Calculated properties

Within LDA, PtF4 (I4_1md) (uniaxially strained by +1.5% along [110], zero transverse strain) is found to have a calculated energy band gap of 1.21 eV.

ZnCuAl4O8 (F-43m) (at 8 GPa) was studied in SCAN, where its DOS near EF (about ±0.4 eV) equals 0.220 states/eV per atom, its spin polarization P close to the Fermi level equals -98.45 % and its largest atomic spin magnetic moment equals 0.656 μB.